oxygen vacancy in low-density amorphous InGaZnO₄ (5.53 g/cm³), sample #7, 168 atoms by HSE06 (relaxed in HSE06) (remark: a learned potential made the glass; not checked against measurements; the RPA puts such levels lower in energy; corrected for the glass's own relaxation) => transition level below conduction band (+2/0, between each charge's most stable site) 0.02 eV